Calculated properties

Crystal; System; Method; Remark; Harmonic vibrational frequency [cm^-1]
Q³ α-cristobalite SiO₂(101) surface (4.9 SiOH nm⁻²); "band of the bend of OH bonded to Si (mixed with the Si-O stretch of OH bonded to Si; one mode per cell) at the reacting site after the step O-HfBr3* + H2S → O-HfBr2(SH)* + HBr (earlier: HfBr4 binds at O-H and loses Br as HBr), simulation cell of 1.6 nm²"; HSE06-D3(BJ); "such values missed their lab check in r2SCAN+rVV10; the product may have lower forms"; 1022